According to RPBE ΔSCF on r²SCAN+rVV10 geometries, a surface Pd atom (bonded to 9 Pd, and to Br of the adsorbate; level with the adsorbate-free surface's top heavy atom; one of 3 alike) beside reacted HBr (split into Br (on Pd) and H (on Pd)) on bare Pd(111) (coverage 0.95 per nm²) (remark: other products may be lower) has a Pd 3d5/2 core-level binding energy relative to E_F (calibrated against one experimental peak) of 335.06 eV and a palladium 3d5/2 core-electron binding energy shift (ΔCEBE) from the same level in the substrate of -0.03 eV.